Calculated properties

monoclinic HfO2 (space group P21/c), W on Hf's site next to Zr on Hf's site, charge 0, spin 1, about C1 symmetry, nucleus: Hf with 7 O at 2.04 to 2.25 Å, 3.42 Å from the atom with the most spin by DD-PBE0 on HSE06 geometries (remark: hardly checked against measurements for such a metal; the isotropic part lacks core polarization) → isotropic ¹⁷⁷Hf hyperfine coupling a 8.60 MHz, axial ¹⁷⁷Hf hyperfine coupling b (A∥ = a + 2b) 0.28 MHz
zircon-type HfSiO4, silicon–silicon defect pair (Si_Hf–Si_Hf), charge +1, spin 1/2, about C1 symmetry, nucleus: Hf with 8 O at 2.11 to 2.28 Å, 4.55 Å from the atom with the most spin by PBEsol on HSE06 geometries (remark: the isotropic part lacks core polarization) → isotropic ¹⁷⁷Hf hyperfine coupling a -1.25 MHz, axial ¹⁷⁷Hf hyperfine coupling b (A∥ = a + 2b) 0.08 MHz
HfZrO4 (space group No. 7), carbon–yttrium defect pair (C_O–Y_Zr), polar orthorhombic phase, Hf and Zr in alternate (001) planes, charge 0, spin 1/2, on the O site with 2 Hf and 1 Zr at a mean 2.11 Å, about C1 symmetry, nucleus: Hf with 6 O at 2.09 to 2.38 Å and 1 C at 2.21 Å, 2.21 Å from the atom with the most spin by HSE06 (remark: this charge is never the stable one; the isotropic part lacks core polarization) → isotropic ¹⁷⁷Hf hyperfine coupling a 76.5 MHz, axial ¹⁷⁷Hf hyperfine coupling b (A∥ = a + 2b) 10.2 MHz